compound & case & theory & remark & result \\
\hline
free-standing cubic (P-43m) HfO2(111) slab with 5 cation layers & at -6% biaxial strain, bare, held to its symmetry & r2SCAN on r2SCAN+rVV10 geometries & not checked against measurements; includes the effect of the field from its faces' net charge; keeps its phase only while its symmetry is held & excess energy per surface area (mean of both faces, relative to the equally strained crystal) 0.783 J/m²; energy relative to the bulk monoclinic (P21/c) phase without strain 530.1 meV per cation \\
unsupported (011) nanosheet comprising 3 cationic layers of orthorhombic Pca21-ZrO2 & polar axis c, bare, faces named by its polarization as cut & one-shot HSE06 on r2SCAN+rVV10 orbitals and geometries & not checked against measurements; the film left that phase as it relaxed, and what it became depends on the search & excess energy per surface area (mean of both faces, relative to the crystal) 1.299 J/m²; energy relative to the bulk monoclinic (P21/c) phase 1085.2 meV per cation \\
unsupported (011) nanosheet comprising 12 cationic layers of orthorhombic Pca21-Hf0.5Zr0.5O2 & polar axis c, Hf and Zr in alternate planes, bare, faces named by its polarization as cut & one-shot HSE06 on r2SCAN+rVV10 orbitals and geometries & not checked against measurements; the film left that phase as it relaxed, and what it became depends on the search & excess energy per surface area (mean of both faces, relative to the crystal) 1.335 J/m²; energy relative to the bulk monoclinic (P21/c) phase 326.3 meV per cation \\